With ωB97M-V/SMD//B3LYP-D4, we obtain for the second transition state in the aqueous oxidation of the Si-Sb bond of Si(OH)3-SbH2 (a cluster model of antimony-doped silicon) by HO2⁻ (3 further explicit waters, etchant at 1 mol/L, multistep oxidation; at this point: Sb-O forms, Si-Sb breaks, O-O breaks and H transfer) a Si-Sb Wiberg bond order (bond to the leaving group) of 0.51, an intrinsic atomic orbital charge on the central Si of 1.69 e and an intrinsic atomic orbital charge on the leaving Sb of -0.18 e.